Calculated properties

r2SCAN+rVV10 predicts that GaPtSbS6 (space group P2_1/m) (non-spin-polarized) has a density of 5.18 g/cm³ and a cohesive energy of 3.77 eV/atom.